First-principles data

We ran r2SCAN on the (001) face of YAgS2 [P-421m, no. 113] (12.2 Å thin film) and found that its ionization potential is 5.52 eV.
When the (001) face of ZnVO3 [Pnma, no. 62] (7.5 Å thin film) is calculated with HSE06, the ionization potential is 6.20 eV.
When a 2D sheet of SnZnSeTe [P63mc, no. 186] (1-layer slab) is calculated with r2SCAN (remark: doubtful), the ionization potential is 6.30 eV.
When the (100) face of SrTe3 [P-421m, no. 113] (11.6 Å thin film) is calculated with HSE06, the ionization potential is 5.57 eV.
When the (10-10) face of GaAl2As3 [P63mc, no. 186] (10.4 Å thin film) is calculated with EV93, the ionization potential is 4.95 eV.
We ran HISS+SOC on the (010) surface of InGa3AlSb5 [Cm] (4.4 Å film) and found that its ionization potential is 5.47 eV.
When the (100) face of NaCaClBr2 [Cmcm, no. 63] (4.1 Å thin film) is calculated with WC, the ionization potential is 6.78 eV.
When the (110) surface of SrCa3Ge2 [Pmc21] (12.8 Å film) is calculated with HSEsol+SOC, the ionization potential is 2.55 eV.